## SnPbSi2CGe3 (Pmm2), 1 + 1 superlattice
SCAN results
D(E) averaged from about 0.4 eV below to about 0.4 eV above EF: 0.282 states/eV per atom

## NiB (#62)
GGA-PBE results
D(E) averaged from about 0.4 eV below to about 0.4 eV above EF: 0.408 states/eV per atom

## ordered PdNiSe0.5S0.5Te (#156), 2 + 2 superlattice
GGA-PBE results
D(E) averaged from about 0.4 eV below to about 0.4 eV above EF: 0.609 states/eV per atom

## Co3Mn (#221)
RPBE results
remark: doubtful
D(E) averaged from about 0.4 eV below to about 0.4 eV above EF: 1.964 states/eV per atom

## ordered MnAs0.5P0.5 (#26), 3 + 3 superlattice
GGA-PBEsol results
D(E) averaged from about 0.4 eV below to about 0.4 eV above EF: 0.698 states/eV per atom
spin polarisation of the electronic states near the Fermi level: -33.31 %
maximum local spin moment: 1.754 μ_B

## CoIrSi2 (#26)
GGA-PBEsol results
D(E) averaged from about 0.4 eV below to about 0.4 eV above EF: 0.417 states/eV per atom

## TaCo2Al (P4/mmm)
revPBE results
D(E) averaged from about 0.4 eV below to about 0.4 eV above EF: 0.748 states/eV per atom

## MoWN2 (P3m1), 4 + 4 superlattice
LDA (VWN) results
D(E) averaged from about 0.4 eV below to about 0.4 eV above EF: 0.381 states/eV per atom

## HgInNaSr (#123), 2 + 2 superlattice
r2SCAN+SOC results
D(E) averaged from about 0.4 eV below to about 0.4 eV above EF: 0.530 states/eV per atom

## VTaHf2Li4 (#25), 1 + 1 superlattice
GGA-PBE results
D(E) averaged from about 0.4 eV below to about 0.4 eV above EF: 0.783 states/eV per atom

## TaAsP (#123), 1 + 1 superlattice
r²SCAN results
D(E) averaged from about 0.4 eV below to about 0.4 eV above EF: 0.406 states/eV per atom

## ordered NiGe0.5Si0.5 (#11)
SCAN results
D(E) averaged from about 0.4 eV below to about 0.4 eV above EF: 0.294 states/eV per atom